DFT results

formula  symmetry  theory  result
Li3Ag2Ge3  Pn-3m, cubic  r2SCAN  Vzz(Ag) 5.03 ×10²¹ V/m²; (Vxx − Vyy)/Vzz at the Ag site 0.00; Vzz(Ge) -9.42 ×10²¹ V/m²; (Vxx − Vyy)/Vzz at the Ge site 0.00; magnitude of the Ge quadrupole coupling constant 44.6 MHz; highest ν_NQR(Ge) 7.44 MHz
YMgIr4  F-43m, cubic  r2SCAN  density of states at the Fermi level 0.88 per eV per atom